formula & symmetry & system & theory & maximum local spin moment [μB] \\
\hline
(10-11)-oriented Eu2O2S surface & P-3m1, No. 164 & 11.9 Å slab & HISS & 5.948 \\
VP2S6 & R3 & - & sX-LDA & 2.013 \\
AgCrTiS4 & P2/m, No. 10 & - & optPBE-vdW & 2.732 \\
Na6Ca3Ge3SeBr17 & P1, No. 1 & - & BEEF-vdW & 0.220 \\